First-principles data

1. Cp adsorbed on Al/Ni-terminated NiAl(110) precovered with 12.2 Al per nm², 1.64 nm² cell: rev-vdW-DF2 minimum adsorbate–surface C–Al distance 2.02 Å, longest C-C bond length in the adsorbate 1.57 Å
2. P42/nmc HfO$_2$ with 6.25 cation% Ce layered plane by plane into adjacent cation planes normal to the polar phase's c-axis, stress-free, Hf30Ce2O64 cell: HSE06 on r²SCAN+rVV10 geometries (remark: the same calculation in r2SCAN+rVV10 missed its lab check) ΔE vs. Pca2_1 61.8 meV per formula unit
3. aniline adsorbed on hydroxylated monoclinic HfO2(001), with 7.6 bridging OH per nm², coverage 0.95 per nm², intact: r²SCAN+rVV10 net Bader charge of the adsorbate 0.07 e, adsorption-induced vacuum level shift -0.61 eV
4. amorphous SiO2 with 4.1 Si-CH3 per nm², C atom (in a molecule with no bond to the surface; bonded to 3 H and C; one of 4 alike) of intact adsorbed SiH2(NEt2)2, coverage 0.69 per nm²: PBEsol ΔSCF on r²SCAN+rVV10 geometries (remark: not checked against measurements; one small patch, and a learned potential made the glass) core-level C 1s binding-energy shift (relative to C bonded to 3 H and C in gaseous SiH2(NEt2)2) -1.14 eV